First-principles data

amorphous HfO2 with 6.7 OH per nm², surface Hf atom (bonded to 6 O, and to Cl of the adsorbate; 3.1 Å below the adsorbate-free surface's top heavy atom) beside intact adsorbed SiCl4, coverage 0.84 per nm² by r2SCAN+rVV10 (remark: one small patch, and a learned potential made the glass; at best metastable, as a reacted form is lower) -> shortest Hf–O bond length 2.05 Å, longest Hf–O bond 2.21 Å, bond length between surface Hf and adsorbate Cl 2.67 Å